Calculations on the CdF2(110)/Ni(111) interface with r2SCAN+rVV10 yield an interface distance d_int of 2.15 Å. With r2SCAN+rVV10, we obtain for Hf2TcIn (P4/mmm) (partner: Mg(0001), face: (1 1 0)) a work of adhesion to Mg(0001) (r2SCAN+rVV10) of 2.23 J/m2, an adhesion-to-cohesion ratio for contact with magnesium (0001) at the r²SCAN-rVV10 level of 1.57 and a r2SCAN+rVV10 interfacial energy with Mg(0001) of 0.58 J/m2. With r2SCAN, we obtain for the (010) facet of TiMo5 (C2/m) an E_vac − E_F of 4.5 eV. Calculations on Pm-3m PrB6(111)/P-3m1 La2O2S(0001) with r2SCAN+rVV10 with HSE06 band edges (remark: this method failed a lab check: a barrier's change between two metals on one substrate; 4f levels left out) yield a Schottky barrier to the conduction band of 1.20 eV and a Schottky barrier to the valence band of 2.88 eV. Calculations on P6_3/mmc Ti(10-10)/P4/nmm LaCuOSe(101) with r2SCAN+rVV10 with HSE06 band edges (remark: this method failed a lab check: a barrier's change between two metals on one substrate) yield a Schottky barrier to the conduction band of 0.937 eV and a Schottky barrier to the valence band of 1.69 eV. With r2SCAN+rVV10 with HSE06 band edges, we obtain for a film of P4/nmm SmSF(001) on P4/nmm LaSF(101), lattice match 3 (remark: 4f levels left out) a valence band step from the substrate to the film of -0.216 eV and a conduction band step from the substrate to the film of -0.531 eV. Calculations on a film of Fd-3m Co3O4(100) on Pm-3m BaSnO3(100) with r2SCAN+rVV10 with HSE06 band edges yield a valence band step from the substrate to the film of -0.550 eV and a conduction band step from the substrate to the film of 0.0662 eV. Calculations on Fm-3m LaH2(110)/P2_1/c La2SiO5(010) with r2SCAN+rVV10 yield a shortest nearest-neighbor distance across the interface of 2.31 Å and an interfacial dipole of -0.318 eV. Calculations on Ima2 Ba2In2O5(100) on Pm-3m BaSnO3(110), fit 2 with r2SCAN+rVV10 yield a work of separation of 1.95 J/m2, a shortest nearest-neighbor distance across the interface of 2.07 Å and an interfacial dipole of 0.424 eV. Calculations on a bilayer with YOI on top of PtSe2 with HSE06 with r2SCAN's spin-orbit shift yield a theoretical band gap of the bottom layer of 1.74 eV and a theoretical band gap of the top layer of 4.44 eV. With r2SCAN+rVV10, we obtain for P3121 Te(10-10) on R-3m CuCrO2(1-102) a work of separation of 0.572 J/m2, a shortest nearest-neighbor distance across the interface of 2.97 Å and an interfacial dipole of -0.236 eV. Calculations on F-43m ScPtSb(110)/Fm-3m Xe(110) with r2SCAN+rVV10 yield a work of separation of 0.227 J/m2, a shortest nearest-neighbor distance across the interface of 3.27 Å and an interfacial dipole of 1.07 eV. With r2SCAN+rVV10, we obtain for R-3c Cr2O3(0001)/Fd-3m Si(111) a shortest nearest-neighbor distance across the interface of 1.70 Å. With HSE06 + SOC, we obtain for the interface of InGaSb (In fraction 0.125) with InGaSb (In fraction 0.3125), coherently strained to (001)-oriented GaSb a conduction band step from the first layer to the second layer of -0.0282 eV, a valence band step from the second layer to the first layer of -0.0733 eV, a theoretical band gap of the first layer of 0.453 eV and a theoretical band gap of the second layer of 0.351 eV. Calculations on Fd-3m Ge(110) on P-1 Te3SeO8(001) with r2SCAN+rVV10 with HSE06 band edges yield a valence band step from the substrate to the film of 2.94 eV and a conduction band step from the substrate to the film of -0.307 eV. With r2SCAN+rVV10 with HSE06 band edges, we obtain for a film of P4/nmm Ba2OTe(001) on F-43m SiC(100) a valence band step from the substrate to the film of -0.161 eV and a conduction band step from the substrate to the film of 0.0305 eV. With r2SCAN+rVV10, we obtain for R32 Ni3Se2(11-20) on Pca21 HfO2(110), fit 2 a shortest nearest-neighbor distance across the interface of 1.86 Å and an interfacial dipole of 0.893 eV. Calculations on the interface of GaN with InGaN (In fraction 0.125), coherently strained to (0001)-oriented GaN with HSE06 + SOC yield a conduction band step from the first layer to the second layer of -0.339 eV, a theoretical band gap of the first layer of 3.22 eV and a theoretical band gap of the second layer of 2.75 eV. Calculations on Fm-3m Na2Te(110)/Pm-3m BaSnO3(110) with r2SCAN+rVV10 yield a work of separation of 1.07 J/m2, a shortest nearest-neighbor distance across the interface of 2.16 Å and an interfacial dipole of -0.466 eV. With r2SCAN+rVV10 with HSE06 band edges, we obtain for F-43m ZnSe(110) on Fm-3m Li2S(110), fit 2 a valence band step from the substrate to the film of 0.925 eV and a conduction band step from the substrate to the film of -1.06 eV. Calculations on the MgTiO3(0001)/In(101) interface with r2SCAN+rVV10 with HSE06 band edges yield a Schottky barrier to the conduction band of 1.78 eV. With r2SCAN+rVV10 with HSE06 band edges, we obtain for a film of P-4m2 CdZnTe2(001) [zincblende (100)] on Amm2 BaTiO3(100) a valence band step from the substrate to the film of 3.10 eV and a conduction band step from the substrate to the film of 1.12 eV. With r2SCAN+rVV10 with HSE06 band edges, we obtain for a film of Cmc2_1 Cs2S3(110) on P6_3mc CdS(10-10) a valence band step from the substrate to the film of 0.933 eV and a conduction band step from the substrate to the film of 1.16 eV. Calculations on P-6m2 TaN(10-10) on I4/mcm Ni2B(110) with r2SCAN+rVV10 yield a work of separation of 3.19 J/m2, a shortest nearest-neighbor distance across the interface of 1.91 Å and a contact potential difference V_CPD of 0.632 eV. With r2SCAN, we obtain for an amorphous SiO2/HfO2 gate stack with 50% Pr–50% Sc oxide dipole layer (remark: a learned potential made the glass) a change in threshold voltage of -0.408 V, a thickness increment Δt of 2.50 Å and an energy relative to the crystalline oxide, normalised per cation of -0.144 eV. Calculations on Im-3m Nb(111)/Fm-3m Na2Se(111) with r2SCAN+rVV10 (remark: this method failed a lab check: work of separation) yield a work of separation of 1.32 J/m2. With r2SCAN+rVV10, we obtain for P2_1/m Ir4Si5(001)/Pbcn W2C(101) a work of separation of 4.52 J/m2, a shortest nearest-neighbor distance across the interface of 2.36 Å and a contact potential difference V_CPD of 0.461 eV. Calculations on Si2C2H3Cl5 (P-1) with r2SCAN yield a B_0 of 5 GPa. Calculations on the rutile-type TiO2(101)/Ni(111) interface with r2SCAN+rVV10 (remark: this method failed a lab check: a work of adhesion's change between two substrates) yield a work of separation of 1.41 J/m2, a metal–substrate work of adhesion W_a (not exceeding 2σ_metal) of 1.41 J/m2 and a contact angle of 115 °. Experiment gives Ni on TiO2 a work of adhesion of 1.76 J/m² (liquid metal, sessile drop). Calculations on the HfSiO4(101)/Mo(110) interface with r2SCAN+rVV10 yield an interface distance d_int of 2.11 Å. With r2SCAN, we obtain for Ti8ON3 (C2/m) an atomic volume of 12 Å3/atom. With r2SCAN+rVV10 with HSE06 band edges, we obtain for a bilayer with CaFI on top of WTeS a conduction band step from the bottom layer to the top layer of 2.58 eV.